{"compound": "strontium manganese oxide Sr7Mn4O13", "space_group": "#14", "method": "r²SCAN+U and HSE06", "static ε_r": 14.7}
{"compound": "weberite-type Sm3TaO7", "space_group": "#20", "method": "r²SCAN", "static ε_r": 23.2}
{"compound": "Al2(CN2)3", "space_group": "#167", "method": "r²SCAN", "static ε_r": 8.6}
{"compound": "2H-WS2", "space_group": "P63/mmc", "method": "r²SCAN and r²SCAN+rVV10", "static ε_r": 10.5}
{"compound": "Ag2PbGeS4", "space_group": "#40", "method": "r²SCAN", "static ε_r": 26.9}
{"compound": "silver vanadium telluride Ag3VTe4", "space_group": "#215", "method": "r²SCAN and r²SCAN+rVV10", "static ε_r": 9.3}
{"compound": "TiSi2O6", "space_group": "#15", "method": "r²SCAN", "static ε_r": 8.8}
{"compound": "CoRh2TiO6", "space_group": "R3", "method": "r²SCAN+U and HSE06", "static ε_r": 15.5}
{"compound": "Ba2InSbTe5", "space_group": "#62", "method": "r²SCAN and r²SCAN+rVV10", "static ε_r": 38.6}
{"compound": "strontium platinum gallium oxide Sr3PtGa10O20", "space_group": "#12", "method": "r²SCAN", "static ε_r": 13.9}
{"compound": "MnP2O8", "space_group": "#15", "method": "r²SCAN+U and HSE06", "static ε_r": 7.2}
{"compound": "Sn4O(PO4)2", "space_group": "#14", "method": "r²SCAN", "static ε_r": 10.6}
{"compound": "Y3ONS2", "space_group": "#12", "method": "r²SCAN", "static ε_r": 14.0}
{"compound": "Ag2ZnSnTe4", "space_group": "I-4", "method": "r²SCAN and r²SCAN+rVV10", "static ε_r": 13.3}
{"compound": "Ca(N2H4)2(BH4)2", "space_group": "#12", "method": "r²SCAN and r²SCAN+rVV10", "static ε_r": 5.3}
{"compound": "lanthanum thorium sulfide La2ThS5", "space_group": "#62", "method": "r²SCAN", "static ε_r": 20.0}
{"compound": "LiSi2N3", "space_group": "#36", "method": "r²SCAN", "static ε_r": 8.4}
{"compound": "cadmium beryllium telluride CdBeTe2", "space_group": "#115", "method": "r²SCAN and r²SCAN+rVV10", "static ε_r": 9.9}
{"compound": "Be3N2", "space_group": "Ia-3", "method": "r²SCAN", "static ε_r": 10.6}
{"compound": "cobalt gold oxide CoAuO2", "space_group": "#166", "method": "r²SCAN+U", "static ε_r": 14.5}
{"compound": "SrCaMgSi2O7", "space_group": "#4", "method": "r²SCAN", "static ε_r": 9.0}
{"compound": "double perovskite Sr2ZnMoO6", "space_group": "#87", "method": "r²SCAN", "static ε_r": 34.5}
{"compound": "yttrium bismuth oxide Y3Bi5O12", "space_group": "#217", "method": "r²SCAN", "static ε_r": 18.2}
{"compound": "dysprosium molybdenum oxide Dy2Mo2O7", "space_group": "#88", "method": "r²SCAN+U and HSE06", "static ε_r": 31.6}
{"compound": "YNbO4 (yttrium niobate)", "space_group": "#13", "method": "r²SCAN", "static ε_r": 16.6}
{"compound": "InTeCl (indium telluride chloride)", "space_group": "#14", "method": "r²SCAN and r²SCAN+rVV10", "static ε_r": 13.1}
{"compound": "AgC3N2H6S", "space_group": "#2", "method": "r²SCAN and r²SCAN+rVV10", "static ε_r": 4.6}
{"compound": "columbite-type tin dioxide", "method": "r²SCAN", "static ε_r": 11.6, "lab value": "SnO2 (P42/mnm): static permittivity = 9 (ceramic)"}
{"compound": "AsOF", "space_group": "#9", "method": "r²SCAN and r²SCAN+rVV10", "static ε_r": 5.3}
{"compound": "β-molybdenum disilicide", "space_group": "#180", "method": "r²SCAN", "static ε_r": 52.2}
{"compound": "MnVF5·2H2O", "space_group": "Imma", "method": "r²SCAN+U and HSE06", "static ε_r": 6.4}
{"compound": "MnSbS2Br", "space_group": "#12", "method": "r²SCAN+rVV10 and PBEsol+U", "static ε_r": 30.1}